Simulation summary

[DFT-r2SCAN] Y2Zn2Ga [Cmmm]: interband ε2 at 3 eV = 14, interband ε2 at 5 eV = 6.5